r2SCAN+SOC gives a neutral missing barium atom (site 4 of 4) in AlAu3Ba4 (Pmm2, orthorhombic) (32-atom cell, from the pure elements) (remark: doubtful: it includes the strain energy of another functional's geometry) a formation energy of 1.8 eV.
MACE-MPA-0 (machine-learned potential) gives neutral palladium on the scandium site in CuPdSc2 (Fm-3m, cubic) (32-atom cell, from the pure elements) a formation energy of 0.2 eV.
GGA-PBEsol predicts that the (110) surface of IrGe (Pnma, orthorhombic) (6.0 Å film) has a mean distance to the nearest neighbour of 2.411 Å, a distance between the film's outermost nuclei of 4.943 Å and a shortest distance between two atoms of 2.376 Å.
GGA-PBEsol predicts that NiAl2O4 (Fd-3m) has a density of states within about 0.4 eV of the Fermi level of 0.431 states/eV per atom, a spin polarisation near the Fermi level of -99.96 % and a largest spin moment on one atom of 1.531 μB.